Computed values

Task: estimate the r2SCAN result for orthorhombic titanium molybdenum nitride TiMoN2 (Pmmn).
Answer: TD-DFT optical penetration depth δp at λ = 30.4 nm 10.5 nm, TD-DFT optical penetration depth δp at λ = 58.4 nm 4.7 nm, R(30.4 nm) from TDDFT 1.34 % and R(58.4 nm) from TDDFT 23.2 %